DFT results

| Formula | System | Method | d(H–N) at the defect [Å] | H···N distance from the defect H atom to the nearest acceptor it points toward [Å] |
|---|---|---|---|---|
| GaN (gallium nitride) | Cd dopant on a Ga site next to a H interstitial, defect charge 0, Cs point symmetry | RPBE at r²SCAN's lattice | 1.033 | 2.189 |
| β-silicon nitride | Ge dopant on a Si site next to a H interstitial, defect charge -1, Cs point symmetry | RPBE at r²SCAN's lattice | 1.016 | 2.24 |
| AlN (aluminum nitride) | Al vacancy next to a H interstitial, defect charge -2, Cs point symmetry | RPBE at r²SCAN's lattice | 1.040 | 2.475 |